Simulation summary

compound	method	remark	Allen-Feldman thermal conductivity at 300 K [W/(m K)]	thermal diffusivity at 300 K [mm²/s]
amorphous Si59Ge24Al17 oxide	r2SCAN+rVV10	a learned potential made the glass; this method failed its lab check; its conductivities tend to be low	0.773	0.438